First-principles data

## WSe2 [P-6m2, hexagonal], holes
r²SCAN + spin-orbit coupling results
remark: The undoped crystal's own electrons and holes change the coefficient by 10 μV/K or more up to 10¹⁸ per cm³ at 900 K, and the second set's often at heavier doping and lower temperature too. Those values hang on the gap, and on giving electrons and holes the same relaxation time. r2SCAN usually makes a gap too narrow. HSE06 gives these bands a gap of 1.42 eV
Seebeck coefficient at 900 K (doping 1e+18 per cm³): 610 μV/K
Seebeck coefficient at 900 K (doping 1e+19 per cm³): 474 μV/K
Seebeck coefficient at 900 K (doping 1e+20 per cm³): 282 μV/K
Seebeck coefficient at 900 K (doping 1e+21 per cm³): 107 μV/K

## Cs2WS4 [Pnma, orthorhombic]
r²SCAN+rVV10 results
rms displacement along one axis at 298 K (Cs): 0.161 Å
rms displacement along one axis at 298 K (W): 0.126 Å
rms displacement along one axis at 298 K (S): 0.167 Å